compound	space group	case	functional	remark	formation enthalpy [eV]
Y2ZrO5	C2/c, No. 15	neutral yttrium vacancy (VY), 32-atom cell, chemical potentials of the pure elements	optPBE-vdW	doubtful: it includes the strain energy of another functional's geometry	13.21
LaAsS	Pnma	neutral La vacancy, 48-atom cell, from the pure elements	MS1	doubtful: it includes the strain energy of another functional's geometry	7.89
La6As2P3Se	P-1	neutral H interstitial, 36-atom cell, from the pure elements	r2SCAN	-	0.20
RuCoAl	F-43m, No. 216	neutral cobalt vacancy (VCo), 24-atom cell, chemical potentials of the pure elements	r2SCAN	-	1.67